r2SCAN-L predicts that the (100) surface plane of Rh<sub>7</sub>Al<sub>3</sub> in C2/m (film 12.8 angstroms in thickness) has a work function of 4.7 eV.